Simulation summary

o-Hf₀.₅Zr₀.₅O₂(100) on a-SiO₂, Zr atom (bonded to 7 O at 2.09 to 2.32 Å; 3.8 Å from the defect's centre; 3.6 Å into the orthorhombic Hf0.5Zr0.5O2 from the interface) at interstitial H (charge +1; 2.2 Å into the orthorhombic Hf0.5Zr0.5O2 from the interface) in a stack by r2SCAN ΔSCF on HSE06 geometries (remark: atoms' shifts narrowly missed their lab check; one small model of the interface; the alloy is an ordered stand-in) -> core-level Zr 3d binding-energy shift (relative to the mean line inside the orthorhombic Hf0.5Zr0.5O2 without the defect) 0.17 eV
monoclinic ZrO2 [P21/c], interstitial F next to interstitial H, charge 0, atom: Zr with 7 O at 2.06 to 2.37 Å and 1 F at 2.35 Å, 2.4 Å from the defect by PBEsol ΔSCF on r2SCAN geometries (remark: such values missed their lab check, which had only other elements) -> Zr 3d binding energy shift with respect to the pristine bulk 0.26 eV